We ran r2SCAN on Si on one Ru site paired with Cl displaced from the center of a second, vacant Ru site in hexagonal Ru (P6_3/mmc) (96-site supercell, 3.61 Å apart, on lattice sites 3.79 Å apart, sharing 2 host neighbours, Cl beside 3 Ru) and found that its minimum Cl-Ru distance is 2.28 angstrom and its offset Δr(Cl) from the lattice site is 0.53 angstrom.